Calculated properties

formula  system  method  remark  result
H-doped Σ3 (111)[1-10] symmetric tilt grain boundary of fcc Al  1 solute atom per 0.83 nm²  r²SCAN  only its sign was checked against measurements  Rice-Wang change in the work of separation per solute atom (negative if embrittling) (solute at its most stable site on either fracture surface) -0.56 eV; change in the work of separation per area (solute at its most stable site on either fracture surface) -0.11 J/m²
In-doped Σ9 (114)[1-10] symmetric tilt grain boundary of fcc Cu  1 solute atom per 1.08 nm²  RPBE  only its sign in r2SCAN was checked against measurements  Rice-Wang change in the work of separation per solute atom (negative if embrittling) (solute left where the cleavage finds it) -0.42 eV
Ge-doped Σ3 (112)[1-10] symmetric tilt grain boundary of fcc Ir  1 solute atom per 0.72 nm²  GGA-PBEsol  only its sign in r2SCAN was checked against measurements  Rice-Wang change in the work of separation per solute atom (negative if embrittling) (solute at its most stable site on either fracture surface) -2.00 eV
Al at the coincidence boundary between Ru (0001) and WC-prototype TaN (0001) terminated by N  one solute per 1.01 nm² of interface, lattice-matched at 16:13 surface cells with a 13.9° twist, mismatch strain of 2.2% and 2.2% taken up by TaN  GGA-PBEsol  the same calculation in r2SCAN missed its lab check; an idealized interface, with no sites tried inside the TaN; the fracture surfaces are metastable  Rice-Wang change in the work of separation per solute atom (negative if embrittling) (solute on the TaN fracture surface) -0.23 eV
Au at the [-111] Σ13 (431) symmetric tilt grain boundary in bcc Mo  1 solute atom per 1.01 nm²  RPBE  only its sign in r2SCAN was checked against measurements  Rice-Wang change in the work of separation per solute atom (negative if embrittling) (solute at its most stable site on either fracture surface) -1.46 eV
hcp Ru (10-13)[1-210] symmetric tilt grain boundary containing Mg  1 solute atom per 0.67 nm²  GGA-PBEsol  only its sign in r2SCAN was checked against measurements  Rice-Wang change in the work of separation per solute atom (negative if embrittling) (solute at its most stable site on either fracture surface) -1.67 eV
Si-site As at the coincidence heterointerface of NiSi₂(111) and cubic (3C) SiC(111) with both surfaces terminated by Si  one solute per 1.13 nm² of interface, lattice-matched at 9:13 surface cells with a 13.9° twist, mismatch strain of 2.9% and 2.9% taken up by SiC  RPBE  the same calculation in r2SCAN missed its lab check; an idealized interface, with no sites tried inside the SiC; the conductor would break within itself first  Rice-Wang change in the work of separation per solute atom (negative if embrittling) (solute on the NiSi2 fracture surface) -0.53 eV
Ag substituting for Cu at the (112)[1-10] symmetric tilt grain boundary in θ-CuAl2  one solute atom per 0.83 nm²  GGA-PBEsol  not checked against measurements; the fracture surfaces are metastable  Rice-Wang change in the work of separation per solute atom (negative if embrittling) (solute at its most stable site on either fracture surface) -0.26 eV
Cu at the coincidence-site interface formed by joining Mo(110) to Ti(0001)  A = 1.05 nm² per solute, coincidence lattice of 15:14 surface meshes, azimuthal rotation 0.4°, Ti strained by 1.4% and -0.6%  GGA-PBEsol  the same calculation in r2SCAN missed its lab check; an idealized interface, with no sites tried inside the Ti; the partner has distorted; may depend strongly on the coverage  Rice-Wang change in the work of separation per solute atom (negative if embrittling) (solute on the Mo fracture surface) 0.82 eV